Relaxed structures from a DFT study of a Ga vacancy near the interface of Al2O3 on In0.5Ga0.5As(110)

They can include metastable forms and reference structures, such as a clean host or a free molecule. Learned potentials proposed many of the starting structures, and made any amorphous part.

A periodic cell (Al60As54Ga29H4In24O90, charge +2, net moment 1 μB), relaxed in r2SCAN:
261
Lattice="11.849 0 0 0 12.4576 0 0.4713 -0.3127 30.4117" pbc="T T T"
As 1.625 4.107 0.135
As 1.6 8.212 0.184
As 7.339 8.274 0.171
As 1.6 12.406 0.312
As 7.813 4.166 0.437
Ga 3.065 6.17 0.482
Ga 9.059 1.925 0.648
Ga 8.884 6.481 0.665
Ga 8.913 10.051 0.722
Ga 2.701 10.274 0.832
As 7.711 12.297 0.797
Ga 2.718 2.066 0.86
H 8.515 12.31 2.081
In 0.188 4.101 2.343
In 0.25 8.196 2.433
In 6.091 4.133 2.481
In 6.032 8.179 2.452
In 0.131 12.325 2.493
As 10.459 2.003 2.65
As 4.428 2.083 2.613
As 4.408 6.129 2.577
As 10.416 6.178 2.565
As 4.378 10.22 2.623
As 10.413 10.211 2.653
In 5.816 12.363 2.681
As 7.632 4.043 4.619
As 1.664 4.058 4.567
Ga 3.096 6.093 4.65
Ga 9.002 6.125 4.628
As 1.717 8.161 4.62
As 7.599 8.176 4.586
As 1.699 12.338 4.623
Ga 3.032 1.993 4.676
Ga 8.967 1.956 4.661
Ga 3.039 10.25 4.701
Ga 8.957 10.248 4.66
As 7.571 12.337 4.672
In 11.925 4.004 6.65
As 4.408 1.941 6.748
As 10.329 1.923 6.75
In 6.03 4.004 6.701
As 4.423 6.068 6.732
As 10.335 6.081 6.72
In 6.018 8.146 6.68
In 11.927 8.157 6.654
As 4.428 10.23 6.75
As 10.333 10.239 6.722
In 11.935 12.315 6.681
In 6.006 12.321 6.768
Ga 3.018 1.917 8.793
Ga 8.974 1.905 8.833
As 1.647 3.98 8.773
As 7.617 3.973 8.812
Ga 3.025 6.053 8.758
Ga 8.97 6.055 8.784
As 1.663 8.134 8.756
As 7.617 8.13 8.777
Ga 3.034 10.206 8.783
Ga 8.975 10.207 8.783
As 1.671 12.286 8.783
As 7.615 12.286 8.848
As 4.42 6.022 10.807
In 6.023 8.087 10.847
In 11.909 8.096 10.819
As 4.429 10.158 10.847
As 4.4 1.885 10.878
In 6.003 3.945 10.869
In 11.904 3.947 10.857
As 10.308 6.02 10.885
As 10.315 10.191 10.874
In 5.985 12.268 10.891
In 11.934 12.261 10.86
As 10.307 1.865 10.964
Ga 3.047 1.897 12.935
As 1.685 3.945 12.926
Ga 3.089 5.984 12.851
Ga 8.935 5.989 12.944
As 1.66 8.028 12.895
Ga 3.06 10.07 12.876
Ga 8.876 10.161 12.879
As 1.788 12.207 12.885
Ga 8.927 1.905 13.043
As 7.539 3.943 13.032
As 7.572 8.067 12.98
As 7.551 12.269 13.062
As 10.351 10.164 14.838
In 5.613 12.185 14.794
In 11.791 7.994 14.871
In 11.974 12.2 14.854
As 10.269 5.893 15.016
As 4.375 5.986 14.96
As 4.346 9.961 15.03
As 10.491 1.839 15.05
As 4.337 1.945 15.144
In 12.047 3.973 15.067
In 6.075 7.956 15.13
In 6.034 3.92 15.189
Ga 2.627 6.339 16.65
Ga 2.658 9.93 16.83
As 9.018 10.42 16.827
As 1.617 12.234 17.007
Ga 2.765 1.988 17.062
As 7.967 3.476 17.149
Ga 8.987 5.757 17.138
As 1.052 8.121 17.134
As 1.544 4.211 17.308
As 7.535 7.71 17.282
Ga 9.983 1.924 17.443
O 3.601 6.702 18.245
H 3.482 9.553 18.2
O 10.386 10.113 18.18
O 11.102 2.947 18.541
H 7.304 3.573 18.509
O 3.423 1.516 18.908
O 9.986 5.538 18.903
O 10.426 0.653 18.95
O 5.021 4.156 19.115
Al 11.032 11.493 19.129
Al 11.46 4.591 19.234
Al 2.161 0.2 19.345
Al 3.867 5.417 19.399
Al 3.903 8.037 19.384
O 5.291 9.162 19.539
Al 7.095 8.507 19.611
O 8.095 9.971 19.573
Al 9.796 9.197 19.654
O 0.8 11.275 19.773
O 8.849 7.761 19.894
Al 4.049 2.788 19.986
O 6.32 11.716 19.954
Al 11.237 1.938 20.054
O 2.822 4.205 20.215
O 3.257 11.322 20.178
O 1.148 1.42 20.305
Al 9.016 6.117 20.282
O 2.316 8.425 20.278
Al 4.946 10.714 20.33
O 5.956 2.382 20.424
Al 6.275 4.104 20.387
O 0.705 5.743 20.387
O 4.572 6.691 20.429
O 7.375 5.472 20.529
Al 1.926 10.157 20.511
O 11.355 8.661 20.576
O 10.109 10.849 20.666
Al 8.144 11.263 20.721
Al 6.346 0.764 20.787
O 10.953 3.671 20.811
Al 0.822 7.473 20.851
O 8.089 0.6 21.075
O 6.764 8.029 21.379
Al 1.713 4.687 21.51
Al 5.93 6.437 21.563
O 10.69 1.222 21.673
O 3.579 2.227 21.664
Al 1.9 1.856 21.837
O 5.428 4.619 21.865
O 9.847 6.005 21.889
Al 11.225 10.037 21.914
O 5.241 0.452 22.055
O 1.238 10.028 22.13
O 5.032 10.261 22.076
Al 9.032 1.471 22.237
Al 10.202 4.278 22.296
O 7.794 10.561 22.344
O 1.174 3.279 22.531
Al 6.5 9.319 22.54
O 8.753 3.2 22.619
O 2.665 5.524 22.71
O 0.599 7.138 22.663
O 1.443 0.559 22.973
Al 4.839 2.025 23.003
Al 10.664 7.221 23.006
Al 11.495 0.481 23.069
O 5.216 6.69 23.144
O 10.45 8.951 23.102
Al 4.775 11.654 23.24
Al 4.371 5.109 23.345
O 11.054 11.299 23.251
O 8.966 0.491 23.705
O 11.153 4.46 23.749
Al 1.992 9.724 23.704
O 2.917 8.244 23.815
O 6.467 2.005 23.873
Al 1.994 6.69 23.911
Al 7.983 11.439 23.93
O 4.3 3.481 24.033
O 4.106 0.783 24.145
Al 7.592 3.35 24.127
O 3.246 10.937 24.13
O 6.169 8.815 24.17
O 6.284 11.737 24.167
Al 0.488 3.065 24.328
O 11.197 1.629 24.362
Al 4.555 7.727 24.394
Al 2.369 0.635 24.504
O 6.903 4.805 24.65
O 10.174 6.811 24.635
Al 10.733 10.085 24.555
O 3.642 6.092 24.906
O 0.71 9.733 24.881
O 8.877 10.303 24.919
O 2.09 2.309 24.96
Al 9.511 1.332 25.239
Al 6.009 0.687 25.293
O 8.829 2.976 25.35
Al 11.269 5.413 25.287
O 0.943 6.47 25.387
Al 3.721 2.874 25.584
O 12.121 3.911 25.883
Al 6.585 8.582 25.888
O 2.079 -0.145 26.041
O 7.746 0.511 25.953
Al 3.357 11.086 25.971
O 7.553 7.08 26.052
O 4.848 8.257 26.11
Al 9.302 7.11 26.165
O 5.028 1.862 26.332
Al 6.871 5.384 26.284
O 10.789 10.388 26.324
O 4.967 11.555 26.29
Al 3.808 5.683 26.647
O 3.016 4.062 26.747
Al 0.663 10.012 26.747
O 10.221 5.719 26.767
O 2.537 9.772 26.806
Al 9.011 10.169 26.766
O 10.109 1.482 26.881
O 7.162 9.897 26.909
O 5.4 5.521 27.087
Al 1.208 6.894 27.147
Al 9.008 3.121 27.156
Al 1.349 3.736 27.29
O 9.472 8.447 27.293
O 2.926 7.037 27.429
O 7.757 4.383 27.477
Al 3.762 8.636 27.502
O 12.163 8.349 27.576
Al 7.948 0.403 27.726
Al 5.785 10.806 27.686
Al 1.774 0.371 27.821
O 0.962 2.026 27.818
O 0.501 11.516 27.948
O 0.766 5.35 27.959
O 9.106 11.528 27.971
Al 4.972 1.279 28.089
O 6.304 -0.051 28.293
O 3.408 0.604 28.261
Al 11.104 1.916 28.253
O 8.052 2.058 28.257
O 10.425 3.57 28.32
Al 10.878 5.274 28.36
O 4.754 9.659 28.465
Al 10.686 8.313 28.632
Al 6.961 3.389 28.841
Al 10.741 11.536 28.807
O 5.435 2.651 29.012
O 10.519 6.665 29.362
O 10.702 0.768 29.515
O 10.591 9.867 29.509
H 4.61 5.867 29.75

A periodic cell (Al60As54Ga29H4In24O90, net moment 1 μB), relaxed in r2SCAN:
261
Lattice="11.849 0 0 0 12.4576 0 0.4713 -0.3127 30.4117" pbc="T T T"
As 1.594 4.083 0.151
As 1.579 8.192 0.193
As 7.34 8.264 0.161
As 1.573 12.375 0.33
As 7.808 4.161 0.441
Ga 3.04 6.144 0.49
Ga 9.061 1.919 0.638
Ga 8.886 6.472 0.661
Ga 8.911 10.05 0.701
As 7.704 12.292 0.777
Ga 2.683 2.038 0.873
Ga 2.679 10.25 0.854
H 8.493 12.304 2.07
In 0.171 4.084 2.367
In 0.232 8.179 2.448
In 6.021 8.16 2.446
In 6.071 4.115 2.487
In 0.113 12.308 2.518
As 4.401 2.065 2.615
As 4.387 6.113 2.579
As 10.396 6.162 2.573
As 4.36 10.199 2.63
As 10.392 10.194 2.644
As 10.437 1.987 2.653
In 5.795 12.347 2.666
As 1.636 4.041 4.587
As 7.598 4.022 4.628
Ga 8.971 6.104 4.64
As 1.687 8.14 4.635
As 7.566 8.156 4.589
As 1.671 12.318 4.646
Ga 8.938 1.936 4.667
Ga 3.007 1.975 4.696
Ga 3.074 6.076 4.663
Ga 3.016 10.227 4.719
Ga 8.929 10.228 4.651
As 7.541 12.317 4.651
In 5.997 3.981 6.728
In 11.886 3.986 6.675
As 4.391 6.047 6.744
As 10.288 6.058 6.732
In 5.989 8.123 6.7
In 11.889 8.131 6.68
As 10.296 10.217 6.705
In 5.97 12.301 6.75
In 11.897 12.297 6.713
As 4.37 1.921 6.765
As 10.286 1.906 6.753
As 4.393 10.206 6.76
Ga 2.966 1.902 8.825
Ga 8.921 1.881 8.848
As 1.6 3.966 8.79
As 7.55 3.95 8.85
Ga 2.988 6.032 8.783
Ga 8.928 6.023 8.82
As 1.618 8.104 8.775
As 7.57 8.103 8.797
Ga 2.991 10.175 8.806
Ga 8.929 10.188 8.767
As 1.631 12.264 8.805
As 7.561 12.261 8.818
As 4.334 6.011 10.849
As 10.294 10.161 10.817
In 5.887 12.253 10.84
As 4.312 1.862 10.911
In 5.926 3.923 10.935
In 11.893 3.907 10.917
As 10.277 5.982 10.904
In 5.96 8.066 10.881
In 11.876 8.063 10.865
As 4.347 10.129 10.864
In 11.896 12.241 10.899
As 10.274 1.848 10.95
Ga 8.81 10.231 12.772
Ga 2.969 5.972 12.906
Ga 2.983 10.046 12.929
As 7.442 12.275 12.916
Ga 8.856 1.843 13.013
As 1.688 3.853 12.979
Ga 8.863 5.994 12.953
As 1.514 8.04 13.007
As 7.524 8.084 12.978
As 1.676 12.156 12.968
Ga 3.08 1.767 13.082
As 7.501 3.921 13.056
As 9.962 10.28 14.905
In 11.823 12.128 14.95
As 10.431 1.846 15.046
As 4.332 5.912 14.953
As 10.228 5.907 15.008
In 11.545 8.154 15.003
As 4.329 10.017 14.987
In 12.002 3.971 15.09
In 5.948 7.952 15.107
As 4.521 1.623 15.196
In 5.941 3.796 15.196
In 6.244 11.857 15.248
Ga 2.574 6.325 16.62
As 8.318 10.78 16.66
Ga 2.662 9.892 16.784
Ga 2.848 1.921 17.002
As 1.622 12.201 17.008
Ga 8.926 5.8 17.113
As 7.939 3.491 17.163
As 7.468 7.778 17.226
As 1.022 8.118 17.153
As 1.561 4.161 17.299
Ga 9.929 1.886 17.45
O 3.557 6.705 18.227
H 3.488 9.497 18.172
O 10.662 10.013 18.296
O 11.056 2.941 18.525
H 7.323 3.589 18.551
O 10.464 0.627 18.947
O 3.446 1.501 18.901
O 9.993 5.537 18.882
O 5.02 4.161 19.091
Al 11.089 11.448 19.107
Al 11.461 4.58 19.193
Al 2.167 0.203 19.34
Al 3.905 8.056 19.34
Al 3.86 5.423 19.37
O 5.309 9.164 19.533
Al 7.131 8.534 19.576
Al 9.853 9.2 19.582
O 8.134 9.985 19.605
O 8.866 7.767 19.83
O 0.841 11.353 19.865
O 6.324 11.734 19.907
Al 11.253 1.927 20.019
Al 4.063 2.788 19.959
O 2.837 4.205 20.211
Al 9.032 6.136 20.248
O 3.293 11.324 20.179
O 1.172 1.471 20.283
Al 6.291 4.115 20.342
O 2.327 8.445 20.285
Al 4.977 10.72 20.302
O 5.975 2.392 20.413
O 0.723 5.759 20.381
O 4.584 6.698 20.391
O 7.388 5.487 20.51
Al 1.951 10.182 20.53
Al 6.376 0.764 20.744
O 11.328 8.615 20.687
O 10.132 10.891 20.733
Al 8.26 11.267 20.74
O 10.989 3.68 20.796
Al 0.84 7.485 20.85
O 8.114 0.61 21.065
O 6.795 8.038 21.36
Al 1.722 4.702 21.488
Al 5.949 6.452 21.519
O 3.607 2.228 21.65
O 10.717 1.245 21.669
Al 1.924 1.879 21.812
O 5.448 4.626 21.838
O 9.858 6.023 21.87
Al 11.225 10.044 21.928
O 5.303 0.473 22.054
O 1.251 10.033 22.148
O 5.07 10.279 22.066
Al 9.057 1.485 22.218
Al 10.226 4.298 22.263
O 7.822 10.581 22.36
O 1.208 3.295 22.532
Al 6.535 9.331 22.513
O 8.778 3.215 22.607
O 2.685 5.533 22.694
O 0.626 7.136 22.677
Al 11.529 0.493 23.047
O 1.475 0.581 22.955
Al 4.875 2.04 22.971
Al 10.685 7.254 22.969
O 5.234 6.7 23.11
O 10.473 8.976 23.16
Al 4.814 11.67 23.219
Al 4.39 5.118 23.3
O 11.092 11.322 23.286
O 8.98 0.516 23.698
O 11.169 4.461 23.728
Al 2.012 9.735 23.704
O 2.94 8.257 23.818
O 6.492 2.031 23.878
Al 2.015 6.7 23.893
Al 8.004 11.46 23.93
O 4.328 3.497 24.012
O 4.138 0.802 24.129
Al 7.63 3.37 24.108
O 6.2 8.82 24.149
O 3.271 10.953 24.119
O 6.304 11.752 24.181
Al 0.512 3.078 24.299
O 11.229 1.638 24.351
Al 4.584 7.734 24.367
Al 2.402 0.647 24.481
O 6.943 4.821 24.645
O 10.194 6.809 24.606
Al 10.766 10.113 24.575
O 3.673 6.102 24.887
O 0.747 9.756 24.903
O 8.906 10.347 24.939
O 2.114 2.319 24.954
Al 9.553 1.354 25.218
Al 6.039 0.728 25.268
O 8.862 2.993 25.339
Al 11.289 5.425 25.253
O 0.97 6.474 25.38
Al 3.745 2.886 25.556
O 12.142 3.923 25.858
Al 6.61 8.595 25.868
O 2.114 -0.126 26.028
O 7.759 0.541 25.951
O 7.578 7.093 26.04
Al 3.376 11.09 25.952
Al 9.33 7.117 26.135
O 4.873 8.267 26.09
O 5.038 1.87 26.324
Al 6.898 5.397 26.275
O 4.975 11.555 26.303
O 10.816 10.388 26.352
Al 3.837 5.695 26.623
O 3.042 4.074 26.727
O 10.25 5.73 26.747
O 2.567 9.784 26.814
Al 0.695 10.015 26.754
Al 9.03 10.175 26.768
O 10.137 1.493 26.868
O 7.182 9.9 26.906
Al 9.03 3.127 27.143
O 5.427 5.537 27.079
Al 1.235 6.895 27.133
Al 1.372 3.743 27.254
O 9.494 8.446 27.277
O 2.954 7.044 27.416
O 7.779 4.39 27.469
Al 3.795 8.64 27.486
O 12.192 8.348 27.575
Al 7.959 0.413 27.716
Al 5.803 10.808 27.684
Al 1.798 0.39 27.793
O 0.982 2.04 27.799
O 0.793 5.35 27.947
O 0.533 11.532 27.942
O 9.12 11.541 27.966
Al 4.985 1.284 28.078
Al 11.125 1.927 28.243
O 6.32 -0.046 28.292
O 3.418 0.625 28.284
O 8.08 2.066 28.253
O 10.444 3.58 28.308
Al 10.902 5.282 28.34
O 4.789 9.646 28.464
Al 10.706 8.313 28.617
Al 6.984 3.394 28.83
Al 10.763 11.543 28.787
O 5.458 2.659 28.99
O 10.533 6.665 29.348
O 10.72 0.774 29.501
O 10.602 9.87 29.489
H 4.576 5.839 29.749

A periodic cell (Al60As54Ga29H4In24O90, charge +1), relaxed in r2SCAN:
261
Lattice="11.849 0 0 0 12.4576 0 0.4713 -0.3127 30.4117" pbc="T T T"
As 1.665 4.125 0.15
As 1.642 8.226 0.204
As 7.362 8.261 0.189
As 1.645 12.427 0.315
As 7.819 4.138 0.416
Ga 3.106 6.184 0.49
Ga 9.079 1.894 0.629
Ga 8.902 6.449 0.648
Ga 8.945 10.027 0.719
Ga 2.742 10.294 0.829
As 7.735 12.278 0.808
Ga 2.771 2.089 0.858
H 8.547 12.296 2.087
In 0.229 4.134 2.352
In 0.278 8.225 2.443
In 6.132 4.172 2.485
In 6.07 8.217 2.477
In 0.181 12.365 2.496
As 10.49 2.036 2.628
As 4.467 2.127 2.628
As 4.444 6.172 2.591
As 10.44 6.206 2.563
As 4.415 10.264 2.63
As 10.453 10.251 2.645
In 5.854 12.405 2.7
As 1.735 -0.041 4.636
As 1.695 4.134 4.582
As 7.675 4.12 4.619
Ga 9.048 6.197 4.642
As 1.742 8.236 4.638
As 7.643 8.255 4.607
As 7.613 -0.043 4.686
Ga 9.016 2.029 4.653
Ga 3.074 2.069 4.694
Ga 3.129 6.168 4.661
Ga 3.076 10.321 4.706
Ga 9.006 10.325 4.661
In 0.13 -0.022 6.705
As 10.362 2.046 6.745
In 0.118 4.119 6.675
In 6.08 4.124 6.708
As 4.463 6.189 6.735
As 10.37 6.204 6.746
In 0.118 8.276 6.693
In 6.065 8.26 6.709
As 4.468 10.349 6.748
As 10.368 10.364 6.726
In 6.052 -0.021 6.79
As 4.452 2.064 6.763
As 1.721 -0.019 8.793
Ga 9.014 2.05 8.842
Ga 3.08 2.059 8.829
As 1.696 4.135 8.785
As 7.648 4.134 8.818
Ga 3.076 6.201 8.773
Ga 9.019 6.207 8.837
As 1.706 8.286 8.79
As 7.643 8.281 8.815
Ga 3.089 10.348 8.797
Ga 9.005 10.358 8.793
As 7.636 -0.013 8.879
As 4.426 6.229 10.835
As 4.482 10.364 10.841
In 11.978 -0.016 10.877
As 4.426 2.081 10.923
As 10.355 2.07 10.936
In 6.048 4.143 10.901
In 11.946 4.14 10.87
As 10.367 6.241 10.935
In 6.07 8.271 10.927
In 11.987 8.32 10.899
As 10.352 10.386 10.852
In 6.048 0.005 10.977
As 1.754 -0.063 12.935
As 1.703 4.16 12.937
Ga 3.019 6.251 12.853
Ga 3.192 10.353 12.936
Ga 3.044 2.052 12.996
Ga 8.989 2.051 13.042
As 7.59 4.148 13.025
Ga 8.991 6.19 13.032
As 7.655 8.287 13.019
As 1.671 8.356 13.018
Ga 9.073 10.362 12.973
As 7.635 0.008 13.07
In 11.823 12.218 14.848
As 4.319 6.375 14.903
As 4.687 10.502 14.938
As 10.527 2.031 15.025
In 5.825 4.243 15.012
As 4.348 2.116 15.106
In 12.036 4.14 15.066
As 10.399 6.21 15.095
In 11.794 8.506 15.094
In 6.134 8.302 15.189
As 10.016 10.409 15.176
In 6.249 0.243 15.323
Ga 2.619 6.479 16.687
Ga 3.078 10.41 16.756
As 1.6 -0.036 16.907
As 7.574 3.705 16.931
Ga 2.772 2.079 17.036
Ga 9.021 5.829 17.106
As 1.467 8.569 17.158
As 1.502 4.311 17.316
Ga 9.937 1.593 17.42
As 6.979 7.136 17.393
As 7.501 1.306 17.55
H 4.027 10.585 18.008
H 6.73 4.173 18.075
O 3.543 6.614 18.345
O 10.57 9.856 18.253
O 10.946 2.809 18.498
O 10.561 0.448 18.911
O 3.411 1.45 18.881
O 9.947 5.432 18.864
Al 11.041 11.251 19.102
O 4.978 4.033 19.177
Al 11.403 4.444 19.169
Al 2.132 0.117 19.292
Al 3.793 5.265 19.423
O 5.162 9.01 19.533
O 8.053 9.838 19.506
Al 3.869 7.829 19.582
Al 7.064 8.377 19.557
Al 9.774 9.065 19.555
O 0.827 11.208 19.74
O 8.798 7.63 19.816
O 6.293 11.558 19.944
Al 11.226 1.786 19.992
Al 4.024 2.658 20.01
O 2.764 4.057 20.24
O 3.22 11.268 20.249
O 1.14 1.347 20.278
Al 8.99 6.007 20.257
Al 4.883 10.604 20.269
Al 6.244 3.988 20.437
O 0.688 5.663 20.401
O 2.3 8.344 20.354
O 5.931 2.286 20.506
O 7.36 5.339 20.547
O 4.511 6.482 20.535
Al 1.895 10.096 20.536
Al 6.347 0.641 20.704
O 11.273 8.483 20.675
O 10.055 10.726 20.692
Al 8.139 11.113 20.676
O 10.97 3.566 20.775
Al 0.788 7.374 20.897
O 8.079 0.458 21.044
O 6.718 7.91 21.347
Al 1.655 4.582 21.513
O 10.672 1.123 21.647
Al 5.938 6.303 21.6
O 3.556 2.099 21.677
Al 1.872 1.75 21.817
O 5.444 4.496 21.932
O 9.823 5.896 21.866
Al 11.138 9.909 21.922
O 5.278 0.354 22.035
O 4.999 10.153 22.046
O 1.167 9.938 22.136
Al 9.007 1.351 22.196
Al 10.197 4.165 22.254
O 7.769 10.43 22.321
O 1.151 3.164 22.541
Al 6.46 9.212 22.502
O 8.742 3.088 22.588
O 2.629 5.412 22.718
O 0.573 7.033 22.704
Al 11.47 0.374 23.042
O 1.419 0.455 22.959
Al 4.853 1.924 22.966
Al 10.628 7.128 22.981
O 5.202 6.582 23.17
O 10.41 8.85 23.164
Al 4.776 11.559 23.196
Al 4.334 5.005 23.347
O 11.011 11.203 23.261
O 8.926 0.395 23.685
O 11.126 4.349 23.726
Al 1.955 9.636 23.689
O 2.885 8.154 23.814
O 6.459 1.919 23.88
Al 1.965 6.591 23.912
Al 7.964 11.325 23.882
O 4.285 3.378 24.031
O 4.107 0.685 24.124
Al 7.594 3.259 24.098
O 6.14 8.726 24.149
O 3.22 10.848 24.107
O 6.272 11.635 24.163
O 11.171 1.518 24.346
Al 0.462 2.953 24.306
Al 4.525 7.639 24.388
Al 2.367 0.528 24.472
O 6.926 4.719 24.638
O 10.134 6.687 24.61
Al 10.715 10.006 24.572
O 3.605 6.004 24.908
O 0.694 9.658 24.894
O 8.858 10.236 24.93
O 2.069 2.197 24.961
Al 9.488 1.232 25.215
Al 6.005 0.611 25.259
O 8.824 2.884 25.333
Al 11.237 5.312 25.257
O 0.912 6.371 25.39
Al 3.702 2.764 25.567
O 12.092 3.812 25.859
Al 6.564 8.499 25.866
Al 3.341 10.981 25.941
O 2.074 -0.239 26.024
O 7.723 0.447 25.958
O 7.53 6.996 26.045
Al 9.281 7.017 26.14
O 4.828 8.169 26.105
O 5.015 1.765 26.325
Al 6.858 5.293 26.265
O 4.942 11.446 26.292
O 10.773 10.305 26.351
Al 3.791 5.588 26.638
O 3.002 3.964 26.733
Al 0.657 9.927 26.748
O 10.204 5.633 26.757
O 2.526 9.68 26.807
Al 8.983 10.085 26.763
O 10.095 1.389 26.864
O 7.14 9.8 26.909
Al 8.991 3.024 27.135
O 5.385 5.422 27.072
Al 1.19 6.798 27.134
Al 1.33 3.648 27.247
O 9.455 8.355 27.275
O 2.909 6.941 27.433
O 7.741 4.288 27.463
Al 3.748 8.544 27.501
O 12.156 8.259 27.579
Al 7.921 0.32 27.721
Al 5.762 10.712 27.682
Al 1.769 0.299 27.783
O 0.953 1.953 27.811
O 0.75 5.251 27.949
O 0.506 11.442 27.948
O 9.079 11.445 27.972
Al 4.962 1.19 28.075
Al 11.092 1.832 28.227
O 6.284 -0.144 28.294
O 3.392 0.536 28.254
O 8.048 1.971 28.267
O 10.408 3.482 28.305
Al 10.86 5.187 28.342
O 4.74 9.562 28.475
Al 10.668 8.236 28.61
Al 6.953 3.305 28.83
Al 10.729 11.462 28.771
O 5.432 2.556 29.015
O 10.512 6.585 29.35
O 10.701 0.691 29.498
O 10.589 9.794 29.489
H 4.66 5.883 29.767
